DFT results

Calculations on the (110) surface of tetrataenite (NiFe) (3.5 Å thick film) with PBEsol+DMFT yield a largest long-lived d-shell local moment in the paramagnetic state of 2.632 μ_B and a highest instantaneous on-site magnetic moment of the d electrons of 2.809 μ_B. With PBEsol+DMFT, we obtain for ZnPtCoMn [No. 216] a largest long-lived d-shell local moment in the paramagnetic state of 3.664 μ_B and a highest instantaneous on-site magnetic moment of the d electrons of 3.799 μ_B. With PBEsol+DMFT, we obtain for a Ta atom occupying a vanadium lattice site in Pt₆VTi [No. 123] (site fraction 1/4) a largest long-lived d-shell local moment in the paramagnetic state of 1.951 μ_B and a highest instantaneous on-site magnetic moment of the d electrons of 2.481 μ_B. With PBEsol+DMFT, we obtain for Zn₃Au₄Fe [No. 123] a largest long-lived d-shell local moment in the paramagnetic state of 2.664 μ_B and a highest instantaneous on-site magnetic moment of the d electrons of 2.791 μ_B. Calculations on a neutral S vacancy defect (site 2 of 5) in ordered Hf₀.₈Ti₀.₂S₂ [No. 164] (45-atom supercell) with PBEsol+DMFT yield a largest long-lived d-shell local moment in the paramagnetic state of 0.384 μ_B and a highest instantaneous on-site magnetic moment of the d electrons of 1.487 μ_B. With PBEsol+DMFT, we obtain for a freestanding sheet of Mn₃RhTe₈ [No. 166] (thickness 1 layer) a largest long-lived d-shell local moment in the paramagnetic state of 3.166 μ_B and a highest instantaneous on-site magnetic moment of the d electrons of 3.386 μ_B. With PBEsol+DMFT, we obtain for CoCaSb₂ [No. 129] a largest long-lived d-shell local moment in the paramagnetic state of 0.395 μ_B and a highest instantaneous on-site magnetic moment of the d electrons of 1.397 μ_B. Calculations on MoVSe4 [Pmma] with PBEsol+DMFT yield a largest long-lived d-shell local moment in the paramagnetic state of 0.379 μ_B, a highest instantaneous on-site magnetic moment of the d electrons of 1.844 μ_B and a mass enhancement m*/m of 1.301. Calculations on I substituting for Se in Y2MnSe4 [I41/amd] (1 in 16) with PBEsol+DMFT yield a largest long-lived d-shell local moment in the paramagnetic state of 4.835 μ_B and a highest instantaneous on-site magnetic moment of the d electrons of 4.852 μ_B. With PBEsol+DMFT, we obtain for a neutral Mn-on-Ir antisite in IrMnBaAs₂ [No. 119] (25-atom supercell) (remark: not the ground state) a largest long-lived d-shell local moment in the paramagnetic state of 3.372 μ_B and a highest instantaneous on-site magnetic moment of the d electrons of 3.570 μ_B. Calculations on a neutral P vacancy defect in CoPTe [No. 31] (24-atom supercell) with PBEsol+DMFT yield a largest long-lived d-shell local moment in the paramagnetic state of 0.280 μ_B and a highest instantaneous on-site magnetic moment of the d electrons of 1.358 μ_B. Calculations on a (110)-oriented CuNi₂Co surface [No. 123] (7.0 Å thick film) with PBEsol+DMFT yield a largest long-lived d-shell local moment in the paramagnetic state of 1.596 μ_B and a highest instantaneous on-site magnetic moment of the d electrons of 1.851 μ_B. Calculations on YFeCrSi2 [I-4m2] with PBEsol+DMFT yield a largest long-lived d-shell local moment in the paramagnetic state of 1.864 μ_B and a highest instantaneous on-site magnetic moment of the d electrons of 2.619 μ_B. With PBEsol+DMFT, we obtain for a Zn atom occupying a Mn lattice site in full-Heusler Fe₂MnSi (doped with 12.5% zinc) a largest long-lived d-shell local moment in the paramagnetic state of 2.757 μ_B and a highest instantaneous on-site magnetic moment of the d electrons of 3.078 μ_B. With PBEsol+DMFT, we obtain for a Ru atom occupying an Ag lattice site in chalcopyrite AlAgTe₂ (site fraction 1/8) a largest long-lived d-shell local moment in the paramagnetic state of 2.513 μ_B and a highest instantaneous on-site magnetic moment of the d electrons of 2.634 μ_B. With PBEsol+DMFT, we obtain for MnZn₂AgS₄ [No. 121] a largest long-lived d-shell local moment in the paramagnetic state of 4.181 μ_B and a highest instantaneous on-site magnetic moment of the d electrons of 4.279 μ_B. Calculations on a neutral Ni vacancy in RhCoNiAl [I-4m2] (32-atom cell) with PBEsol+DMFT yield a largest long-lived d-shell local moment in the paramagnetic state of 1.154 μ_B and a highest instantaneous on-site magnetic moment of the d electrons of 1.683 μ_B. Calculations on a (100)-oriented RhV₇ surface [No. 139] (4.2 Å thick film) with PBEsol+DMFT yield a largest long-lived d-shell local moment in the paramagnetic state of 0.503 μ_B, a highest instantaneous on-site magnetic moment of the d electrons of 2.039 μ_B and a mass enhancement m*/m of 1.430. Calculations on Ni3C [R-3c] with PBEsol+DMFT yield a largest long-lived d-shell local moment in the paramagnetic state of 0.068 μ_B and a highest instantaneous on-site magnetic moment of the d electrons of 1.051 μ_B. With PBEsol+DMFT, we obtain for InCo [No. 191] a largest long-lived d-shell local moment in the paramagnetic state of 0.667 μ_B and a highest instantaneous on-site magnetic moment of the d electrons of 1.501 μ_B. Calculations on FeCoPd2 [I4/mmm] with PBEsol+DMFT yield a largest long-lived d-shell local moment in the paramagnetic state of 2.792 μ_B and a highest instantaneous on-site magnetic moment of the d electrons of 2.936 μ_B. With PBEsol+DMFT, we obtain for RhTeBr [No. 12] a largest long-lived d-shell local moment in the paramagnetic state of 0.000 μ_B and a highest instantaneous on-site magnetic moment of the d electrons of 1.136 μ_B. Calculations on Ag substituting for Mn in B2 MnPd [Pm-3m] (25% Ag) with PBEsol+DMFT (remark: not the ground state) yield a largest long-lived d-shell local moment in the paramagnetic state of 4.059 μ_B and a highest instantaneous on-site magnetic moment of the d electrons of 4.129 μ_B. Calculations on a neutral Al vacancy in TiNbCo5Al [P4/mmm] (32-atom cell) with PBEsol+DMFT yield a largest long-lived d-shell local moment in the paramagnetic state of 0.555 μ_B and a highest instantaneous on-site magnetic moment of the d electrons of 1.738 μ_B.